Q: What does r2SCAN meta-GGA give for AlTi3N2 (space group P63/mmc)?
A: The unscreened Drude ħω_p is 2.72 eV, the minimum principal-axis bare plasma energy ħω_p,min is 2.45 eV, the energy of the lowest plasmon mode is 15.86 eV, the negative of the ratio of the real to the imaginary part of the permittivity at 633 nm is 0.09, the αs (opaque sample) is 41 % and the visible light transmission (VLT) through a 10 nm film is 21 %.

Q: What does r2SCAN meta-GGA give for Y3Mg3Rh2Ga (space group P-62m)?
A: The unscreened Drude ħω_p is 3.45 eV, the minimum principal-axis bare plasma energy ħω_p,min is 2.81 eV, the energy of the lowest plasmon mode is 13.02 eV, the negative of the ratio of the real to the imaginary part of the permittivity at 633 nm is 0.21, the αs (opaque sample) is 38 % and the visible light transmission (VLT) through a 10 nm film is 22 %.

Q: What does r2SCAN meta-GGA give for Ni3Sb (space group Pm-3m)?
A: The unscreened Drude ħω_p is 4.20 eV, the energy of the lowest plasmon mode is 16.76 eV, the negative of the ratio of the real to the imaginary part of the permittivity at 633 nm is 0.47, the αs (opaque sample) is 41 %, the visible light transmission (VLT) through a 10 nm film is 28 % and the average interband ε₂ between 800 and 2500 nm is 33.

Q: What does r2SCAN+rVV10 give for Y3AuSe2 (space group Immm)?
A: The unscreened Drude ħω_p is 3.16 eV, the minimum principal-axis bare plasma energy ħω_p,min is 2.56 eV, the energy of the lowest plasmon mode is 12.03 eV, the αs (opaque sample) is 57 %, the visible light transmission (VLT) through a 10 nm film is 42 % and the width of the photon-energy range with hyperbolic dispersion is 0.00 eV.

Task: estimate the r2SCAN meta-GGA result for ZrPd3 (space group Pm-3m).
Answer: unscreened Drude ħω_p 2.63 eV, energy of the lowest plasmon mode 9.42 eV, αs (opaque sample) 43 %, visible light transmission (VLT) through a 10 nm film 8 % and average interband ε₂ between 800 and 2500 nm 13

Q: What does r2SCAN meta-GGA give for MgAl3 (space group Pm-3m)?
A: The unscreened Drude ħω_p is 9.69 eV, the energy of the lowest plasmon mode is 14.74 eV, the negative of the ratio of the real to the imaginary part of the permittivity at 633 nm is 1.1, the αs (opaque sample) is 14 %, the visible light transmission (VLT) through a 10 nm film is 7 % and the average interband ε₂ between 800 and 2500 nm is 67.

Q: What does r2SCAN meta-GGA give for LiGe (space group I41/amd)?
A: The unscreened Drude ħω_p is 4.87 eV, the minimum principal-axis bare plasma energy ħω_p,min is 4.58 eV, the energy of the lowest plasmon mode is 15.48 eV, the αs (opaque sample) is 38 %, the visible light transmission (VLT) through a 10 nm film is 17 % and the width of the photon-energy range with hyperbolic dispersion is 0.00 eV.

Task: estimate the r2SCAN meta-GGA result for U2AsON (space group P3m1).
Answer: unscreened Drude ħω_p 0.50 eV, energy of the lowest plasmon mode 16.55 eV, αs (opaque sample) 63 %, visible light transmission (VLT) through a 10 nm film 40 % and average interband ε₂ between 800 and 2500 nm 16